DFT results

Q: What does PET-OMat-S (machine-learned potential) give for TaWAs$_2$ in Pmc2$_1$ (1 + 1 superlattice)?
A: The G$_H$ is 72.38 GPa, the E$_{VRH}$ is 188.8 GPa, the Γ-point frequency of the computational cell's topmost phonon branch is 255.2 1/cm, the ν (Hill average) is 0.304, the polycrystalline longitudinal sound velocity is 4.564 km/s and the transverse sound velocity v$_t$ of the polycrystalline aggregate is 2.420 km/s.

Q: What does PET-OMat-S (machine-learned potential) give for Ce$_2$AgAuGe$_2$ in P3m1 (1 + 1 superlattice)?
A: The G$_H$ is 37.10 GPa, the E$_{VRH}$ is 94.25 GPa, the Γ-point frequency of the computational cell's topmost phonon branch is 192.9 1/cm, the ν (Hill average) is 0.270, the polycrystalline longitudinal sound velocity is 3.664 km/s and the transverse sound velocity v$_t$ of the polycrystalline aggregate is 2.056 km/s.

Q: What does PET-OMAD-S (machine-learned potential) give for MgAlGaSe4 in P222 (1 + 1 superlattice)?
A: The G$_H$ is 20.46 GPa, the E$_{VRH}$ is 52.50 GPa, the Γ-point frequency of the computational cell's topmost phonon branch is 374.7 1/cm, the ν (Hill average) is 0.283, the polycrystalline longitudinal sound velocity is 4.022 km/s and the transverse sound velocity v$_t$ of the polycrystalline aggregate is 2.212 km/s.

Task: estimate the SevenNet-0 (machine-learned potential) result for YCo2Ge in Cmcm.
Answer: G$_H$ 43.23 GPa, E$_{VRH}$ 116.5 GPa, Γ-point frequency of the computational cell's topmost phonon branch 258.9 1/cm, ν (Hill average) 0.348, polycrystalline longitudinal sound velocity 5.088 km/s and transverse sound velocity v$_t$ of the polycrystalline aggregate 2.458 km/s

Task: estimate the PET-MAD-S 1.6 (machine-learned potential) result for Zr$_3$CuAuIn in Pmma (2 + 2 superlattice).
Answer: G$_H$ 29.36 GPa, E$_{VRH}$ 80.16 GPa, ν (Hill average) 0.365, polycrystalline longitudinal sound velocity 3.877 km/s, transverse sound velocity v$_t$ of the polycrystalline aggregate 1.788 km/s and Debye temperature from elastic constants 222.6 K

Task: estimate the PET-OMat-S (machine-learned potential) result for Co2AlGaGe2 in Pmc21 (1 + 1 superlattice).
Answer: G$_H$ 59.21 GPa, E$_{VRH}$ 151.2 GPa, Γ-point frequency of the computational cell's topmost phonon branch 362.2 1/cm, ν (Hill average) 0.277, polycrystalline longitudinal sound velocity 5.337 km/s and transverse sound velocity v$_t$ of the polycrystalline aggregate 2.963 km/s

Q: What does PET-OMat-S (machine-learned potential) give for LaYMnRh$_2$ in Pmmn (2 + 2 superlattice)?
A: The G$_H$ is 22.31 GPa, the E$_{VRH}$ is 61.20 GPa, the ν (Hill average) is 0.372, the polycrystalline longitudinal sound velocity is 3.784 km/s, the transverse sound velocity v$_t$ of the polycrystalline aggregate is 1.709 km/s and the Debye temperature from elastic constants is 207.2 K.

Q: What does DFT-PBEsol give for CuAgAl2O4 in R-3m (1 + 1 superlattice)?
A: The G$_H$ is 73.10 GPa, the E$_{VRH}$ is 192.7 GPa, the stiffness matrix element C11 is 302.7 GPa, the stiffness matrix element C12 is 82.39 GPa, the stiffness matrix element C13 is 82.88 GPa and the stiffness matrix element C33 is 535.3 GPa.

Task: estimate the PET-OMat-S (machine-learned potential) result for Ta$_2$Mo$_2$CoIrRh$_2$ in Pmmm (1 + 1 superlattice).
Answer: G$_H$ 97.16 GPa, E$_{VRH}$ 257.7 GPa, ν (Hill average) 0.326, polycrystalline longitudinal sound velocity 5.182 km/s, transverse sound velocity v$_t$ of the polycrystalline aggregate 2.631 km/s and Debye temperature from elastic constants 356.4 K

Task: estimate the PET-OMAD-S (machine-learned potential) result for TaAsP in Cm.
Answer: G$_H$ 92.09 GPa, E$_{VRH}$ 228.5 GPa, Γ-point frequency of the computational cell's topmost phonon branch 359.6 1/cm, ν (Hill average) 0.241, polycrystalline longitudinal sound velocity 5.314 km/s and transverse sound velocity v$_t$ of the polycrystalline aggregate 3.105 km/s

Task: estimate the SevenNet-0 (machine-learned potential) result for LiLuPdGe in F$\bar{4}$3m.
Answer: G$_H$ 11.68 GPa, E$_{VRH}$ 33.57 GPa, stiffness matrix element C11 91.03 GPa, stiffness matrix element C12 87.07 GPa, stiffness matrix element C44 30.12 GPa and ν (Hill average) 0.437

Q: What does MACE-MPA-0 (machine-learned potential) give for BaSrCa$_2$Ag$_2$ in C2/m (2 + 2 superlattice)?
A: The G$_H$ is 10.60 GPa, the E$_{VRH}$ is 27.01 GPa, the ν (Hill average) is 0.274, the polycrystalline longitudinal sound velocity is 2.932 km/s, the transverse sound velocity v$_t$ of the polycrystalline aggregate is 1.636 km/s and the Debye temperature from elastic constants is 163.6 K.